an extra P atom in amorphous MoN, relaxed from the largest voids, mean over sites / RPBE on r2SCAN geometries (remark: the same calculation in r2SCAN missed its lab check; a learned potential made the glass; single hops understate the barrier to diffusion) / barrier of the easiest single hop 1.51 eV / solution energy at the easiest hop's saddle (against bulk P) 2.03 eV